formula & space group & system & theory & remark & result \\
\hline
La3BiSe2 & P-3m1, No. 164 & substitutional tellurium impurity at the selenium site (Te_Se), 1 of 8 replaced & r2SCAN & - & cell parameter a 4.489 angstrom; length of lattice vector c 10.88 angstrom; average distance from the dopant site to its 6 nearest neighbors 3.230 angstrom; relative change in mean atomic volume 1.649 % \\
TiCuSb & I4/mmm, No. 139 & neutral copper self-interstitial (Cu_i), 30-atom cell, μi = μi(pure element) & HSE06 & doubtful: it includes the strain energy of another functional's geometry & E_form 1.45 eV \\